Simulation summary

NaPS2 [C2/c] by AM05 => average high-frequency dielectric constant 6.968, long-wavelength index of refraction (isotropic average) 2.640
MgCuO2 [Cmme], [010] axis strained uniaxially by -3% by SevenNet-0 (machine-learned potential) => strain energy 5.716 meV per atom, uniaxial tensile stress (negative in compression) -6.607 GPa